Simulation summary

Formula	Symmetry	System	Theory	Remark	Local moment on the Pd atom (charge +5, in its PAW sphere) [μB]
Pb2ZrTiO6	R3m	Pd on Zr's site	r2SCAN	a lower state may be missing; the spin is unsure; this charge state isn't settled	0.02